Calculated properties

When intermetallic WCoNi2(100) (space group I4/mmm) (5.2 Å thick film) is calculated with vdW-DF2 (remark: doubtful: it includes the strain energy of another functional's geometry), the γ_surf is 2.46 J/m^2.